{"formula": "cubic La6GaFeO2", "sg": "Fm-3m", "xc": "PBEsol", "remark": "not the ground state; doubtful: the cell and its end members may not have kept one structure", "ΔE_mix vs. Pm-3m La3GaO and Pm-3m La3FeO [meV/atom]": 8.785}